compound & symmetry & system & observed & theory & remark & IP [eV] \\
\hline
ordered AlP0.5Sb0.5 (11-20) surface & R3m & 10.3 Å film & - & rSCAN & - & 5.22 \\
Rb2CO3 & P63/mcm & (10-11) surface, 6.1 Å film & - & DFT (PBEsol) & - & 3.32 \\
Cd3SSeTe (010) surface & Imm2 & 4.4 Å film & - & DFT (PBE) & - & 5.41 \\
ilmenite-type ZnTiO3 (10-11) surface & - & 8.4 Å film & - & DFT (PBE) & - & 6.67 \\
wurtzite BN (11-20) surface & - & 7.6 Å film & - & DFT (r2SCAN) & - & 6.88 \\
α-KHF2 & I4/mcm & (100) surface, 8.2 Å film & - & DFT-LDA & - & 8.62 \\
zinc-blende GaAs (110) surface & F-43m & 10.0 Å film & ionisation energy = 5.56 eV (single crystal, (110) face, cleaved surface, photoelectric yield) & DFT (PBEsol) & - & 4.95 \\
pseudobrookite-type Ti3O5 (001) surface & - & 4.9 Å film & - & DFT (PBE) & - & 4.50 \\
GeSb2Se4 & R3m & sheet, 1 layer & - & r²SCAN+rVV10 & doubtful & 4.94 \\
ordered Mg0.4Cd0.4Hg0.2Te0.2Se0.8 (100) surface & C2 & 14.5 Å film & - & DFT (r2SCAN) & doubtful: the cells may differ in a second way, such as a distortion that only some of them made, so their differences needn't come from the stated change & 5.83 \\
tetragonal SiS2 (110) surface & I-42d & 9.7 Å film & - & DFT (PBE) & - & 6.71 \\
Ga3Se2S & Cm & two-dimensional (2D) nanosheet, 2 layers & - & DFT (PBE) & - & 5.60 \\
ordered CdSe0.5Te0.5 (11-20) surface & P3m1 & 8.9 Å film & - & DFT (r2SCAN) & - & 5.85 \\
GeBiSbTe4 & R3m & two-dimensional (2D) nanosheet, 2 layers & - & r²SCAN+rVV10 & doubtful & 4.34 \\
ordered InSe0.5S0.5 & Cm & two-dimensional (2D) nanosheet, 2 layers & - & PBE+D3(BJ) & doubtful & 5.77 \\
BiInTe3 & C2/m & two-dimensional (2D) nanosheet, 2 layers & - & PBE0 & doubtful: the cells may differ in a second way, such as a distortion that only some of them made, so their differences needn't come from the stated change & 5.87 \\
ScAlN2 & P3m1 & (11-20) surface, 6.7 Å film & - & DFT (PBE) & - & 4.16 \\
Nowotny–Juza LiMgAs (110) surface & - & 11.0 Å film & - & DFT (r2SCAN) & - & 4.77 \\
CdTe & - & thin film exposing the (110) face, about 12 Å thick & - & DFT (PBEsol) & - & 5.30 \\
ordered BiSbSe1.5Te1.5 & Cm & two-dimensional (2D) nanosheet, 1 layer & - & HSE06@PBE & doubtful & 5.79 \\
WRuO4 (001) surface & P-42_1m & 17.0 Å film & - & RPBE & - & 5.19 \\
beta-HgS (110) surface & F-43m & 6.3 Å film & HgS (phase not stated): ionisation energy = 5.9 eV (photoelectric threshold) & WC & - & 5.32 \\
TiSn3S7Se & Cm & two-dimensional (2D) nanosheet, 1 layer & - & DFT (PBEsol) & - & 6.50 \\
PbCdSeTe & R3m & (11-20) surface, 8.7 Å film & - & DFT-LDA & - & 5.30 \\
t-ZrO2 (100) surface & - & 9.0 Å film & - & RPBE & - & 4.77 \\
ordered Mg0.5Cd0.5Te (11-20) surface & P3m1 & 7.0 Å film & - & HSE06@PBE & - & 6.09 \\
CuPt-type In0.5Ga0.5As (11-20) surface & - & 6.2 Å film & - & PW91 & - & 4.98 \\
HfO2 & P42/nmc & (100) surface, 10.7 Å film & - & DFT (r2SCAN) & - & 5.98 \\
AgReO4 (001) surface & I4_1/a & 8.7 Å film & - & DFT (PBE) & - & 7.48 \\
SnHfO3 & R-3 & two-dimensional (2D) nanosheet, 2 layers & - & r²SCAN+rVV10 & - & 5.24 \\
LaLuO3 & P21/m & (010) surface, 5.6 Å film & - & HSE06@PBE & - & 5.11 \\
CdCl2 & R-3m & two-dimensional (2D) nanosheet, 2 layers & - & HSE06@PBE & - & 8.91 \\